Simulation summary

Task: estimate the transition-state theory on r²SCAN+rVV10 (no better than guessing on published processes) result for the initial uptake of Mo(C6H6)2 after the inhibitor bis(dimethylamino)dimethylsilane (100 Pa; a layer with a one-molecule gap in each cell wherever it stays) on bare Mo(110) versus amorphous Si3N4 with 4.3 NH2 and 4.3 NH per nm² (P_prec = 10 Pa) (remark: this method missed its lab check on sticking probabilities; first steps on ideal surfaces, not a film's selectivity; one patch of a glass that a learned potential made; the limits are for a further step that takes 1 s or no time; the slab has a lower form; this approach missed its lab check on selectivity; uptake on Mo(110) may be too high; uptake on Si3N4 may be too low).
Answer: lower bound on the orders of magnitude by which uptake is faster on Mo(110) than on Si3N4 at 150 °C 16.8, lower bound on the orders of magnitude by which uptake is faster on Mo(110) than on Si3N4 at 250 °C 14.5, lower bound on the orders of magnitude by which uptake is faster on Mo(110) than on Si3N4 at 350 °C 13.0, upper bound of log_10(r_Mo(110)/r_Si3N4), r = uptake rate, at 150 °C 20.4, upper bound of log_10(r_Mo(110)/r_Si3N4), r = uptake rate, at 250 °C 17.4 and upper bound of log_10(r_Mo(110)/r_Si3N4), r = uptake rate, at 350 °C 15.2